crystal  functional  remark  bond cleavage energy at 0 K [eV]
the gas-phase dissociation MnCp(C2H4)(CO)2 → MnCp(CO)2 + C2H4  B2GP-PLYP-D3(BJ)//ωB97X-D3(BJ)  not checked against measurements; the double hybrid and the other functionals disagree; a ground state's spin is unsure; spin-contaminated  2.33